Calculated properties

CoCp2 adsorbed on amorphous Al2O3 with 7.2 OH per nm², molecularly adsorbed at 0.90 per nm²
functional: RPBE-D3//r2SCAN+rVV10
remark: not checked against measurements; one small patch, and a learned potential made the glass; the surface is metastable, as it has a lower form
E$_{ads}$ (negative for stable adsorption): -0.87 eV

MoO$_{2}$Br_ads on molybdenum (111)
functional: r2SCAN+rVV10//rev-vdW-DF2
remark: the same calculation in rev-vdW-DF2 missed its lab check
adsorption energy (negative values indicate binding): -7.53 eV
E$_{f}$ (vs. Mo(s), HBr(g), H$_{2}$O(g), H$_{2}$(g)): -5.66 eV

CH$_{3}$CH$_{2}$I_ads on iridium (111)
functional: optB88-vdW//rev-vdW-DF2
remark: the same calculation in rev-vdW-DF2 missed its lab check
adsorption energy (negative values indicate binding): -1.13 eV
energy of formation from CH$_{4}$(g), HI(g) and H$_{2}$(g): 0.07 eV

ZrCp(NMe2)3 adsorbed on α-cristobalite SiO2(101) with 4.9 single silanols per nm², molecularly adsorbed at 0.61 per nm²
functional: rev-vdW-DF2//r2SCAN+rVV10
remark: the same calculation in r2SCAN+rVV10 missed its lab check; at best metastable, as a reacted form is lower in r2SCAN+rVV10
E$_{ads}$ (negative for stable adsorption): -1.01 eV

HCl adsorbed on Si(111), with one F on each top Si atom, coverage 0.87 per nm², intact
functional: HSE06-D3//r2SCAN+rVV10
remark: not checked against measurements; an idealized termination
E$_{ads}$ (negative for stable adsorption): -0.13 eV

GaCl$_{3}$ on the clean wurtzite ZnO(10$\bar{1}$0) surface, molecularly adsorbed at 0.75 per nm²
functional: ωB97M-V//r2SCAN+rVV10
remark: not checked against measurements; counts from the monomer, though the vapour can be largely dimers
E$_{ads}$ (negative for stable adsorption): -3.14 eV

SiMe3F adsorbed on bare anatase TiO2(101), molecularly adsorbed at 0.86 per nm²
functional: HSE06-D3//r2SCAN+rVV10
remark: not checked against measurements; at best metastable, as a reacted form is lower in r2SCAN+rVV10
E$_{ads}$ (negative for stable adsorption): -1.00 eV

HCOOH adsorbed on Ru(0001) precovered with 1.9 (EtCp) per nm², 1.59 nm² cell
functional: rev-vdW-DF2
remark: this method missed its lab check on clean surfaces
adsorption energy (negative values indicate binding): -0.75 eV

atomic iodine adsorbed on HfN(100) exposing both Hf and N atoms
functional: rev-vdW-DF2
remark: this method missed its lab check; the program warned about an electronic state
adsorption energy (negative values indicate binding): -3.72 eV
formation energy referenced to gas-phase HI and H$_{2}$: -2.59 eV

NH3 adsorbed on Ge(100)-(2×1), with one Cl on each dimer atom, coverage 0.78 per nm², intact
functional: RPA+rSE@PBEsol//r2SCAN+rVV10
remark: not checked against measurements
E$_{ads}$ (negative for stable adsorption): -0.47 eV

InMe3 adsorbed on GaN(0001), with OH on three in four of the top Ga atoms and H2O on the rest, molecularly adsorbed at 0.95 per nm²
functional: r2SCAN+rVV10
remark: not checked against measurements; the slab has an unscreened polarization field; the surface is metastable, as it has a lower form; a bond of the surface opens
E$_{ads}$ (negative for stable adsorption): -0.95 eV

Sb(NMe2)3 adsorbed on bare Cu(111), coverage 1.14 per nm², intact
functional: rev-vdW-DF2
remark: the same calculation in r2SCAN+rVV10 missed its lab check
E$_{ads}$ (negative for stable adsorption): -1.61 eV

H$_{2}$O surface species on ScSi(010) with Sc and Si in the topmost layer (axis lengths c < a < b)
functional: optB88-vdW//rev-vdW-DF2
remark: the same calculation in rev-vdW-DF2 missed its lab check
adsorption energy (negative values indicate binding): -0.87 eV

HfCl$_{4}$ on pristine cubic (bixbyite) In$_{2}$O$_{3}$(111), molecularly adsorbed at 0.56 per nm²
functional: r2SCAN+rVV10
remark: not checked against measurements; partly dissociated, with a bond stretched by over 18%; at best metastable, as a reacted form is lower in r2SCAN+rVV10
E$_{ads}$ (negative for stable adsorption): -2.86 eV

InMe3 adsorbed on bare monoclinic ZrO2(-111), molecularly adsorbed at 0.75 per nm²
functional: ωB97M-V//r2SCAN+rVV10
remark: not checked against measurements
E$_{ads}$ (negative for stable adsorption): -1.55 eV

ZnCl$_{2}$_ads on nickel (111)
functional: r2SCAN+rVV10//rev-vdW-DF2
remark: the same calculation in rev-vdW-DF2 missed its lab check; some starts fell apart, so it may be short-lived
adsorption energy (negative values indicate binding): -2.07 eV
formation energy relative to Zn(s), HCl(g) and H$_{2}$(g): -2.79 eV

Si$_{2}$Cl$_{6}$ adsorbed on OH-terminated 4H-SiC(0001), with one OH on each top Si atom, molecularly adsorbed at 1.02 per nm²
functional: r2SCAN+rVV10
remark: not checked against measurements; an idealized termination
E$_{ads}$ (negative for stable adsorption): -0.50 eV

CH3 adsorbed on Si-terminated tetragonal WSi2(112)
functional: optB88-vdW//rev-vdW-DF2
remark: the same calculation in rev-vdW-DF2 missed its lab check
adsorption energy (negative values indicate binding): -2.87 eV
formation energy referenced to gas-phase CH$_{4}$ and H$_{2}$: -0.46 eV

ZnEt2 adsorbed on bare InP(110), coverage 0.68 per nm², intact
functional: RPBE-D3//r2SCAN+rVV10
remark: the same calculation in r2SCAN+rVV10 missed its lab check
E$_{ads}$ (negative for stable adsorption): -0.80 eV

adsorbed CO on Al-terminated Al$_{3}$Ta(110)
functional: optB88-vdW//rev-vdW-DF2
remark: the same calculation in rev-vdW-DF2 missed its lab check
adsorption energy (negative values indicate binding): -0.90 eV
energy of formation from CH$_{4}$(g), H$_{2}$O(g) and H$_{2}$(g): 1.73 eV

SiH$_{3}$I adsorbed on Ru/Si-terminated CsCl-type RuSi(110)
functional: RPBE//rev-vdW-DF2
remark: the same calculation in rev-vdW-DF2 missed its lab check; a pose with a barely broken bond is lower; some starts fell apart, so it may be short-lived
adsorption energy (negative values indicate binding): -0.92 eV
energy of formation from SiH$_{4}$(g), HI(g) and H$_{2}$(g): -1.53 eV